formula  symmetry  system  method  remark  result
HfO2  P42/nmc  Mn on Hf's site  DFT (r2SCAN)  this charge state isn't settled  shortest Mn–O bond length, q = +3 1.63 Å; manganese displacement from the lattice site in the +3 charge state 0.01 Å; shortest Mn–O bond length, q = +2 1.67 Å; manganese displacement from the lattice site in the +2 charge state 0.01 Å; shortest Mn–O bond length, q = -4 2.06 Å; manganese displacement from the lattice site in the -4 charge state 0.98 Å
LiNbO3-type lithium metatantalate  -  point defect Mn_Li  DFT (r2SCAN)  this charge state isn't settled  shortest Mn–O bond length, q = +6 1.69 Å; manganese displacement from the lattice site in the +6 charge state 0.16 Å; shortest Mn–O bond length, q = +5 1.79 Å; manganese displacement from the lattice site in the +5 charge state 0.23 Å; shortest Mn–O bond length, q = +4 1.85 Å; manganese displacement from the lattice site in the +4 charge state 0.24 Å